Simulation summary

When the (100) surface of matlockite-type SrFBr [P4/nmm] (4.2 Å film) is calculated with HSE06@PBE, the calculated band gap is 5.9 eV.

When a (001) thin film of tungsten silicide (≈8-Å-thick layer) is calculated with GGA-PBEsol, the work function is 4.5 eV.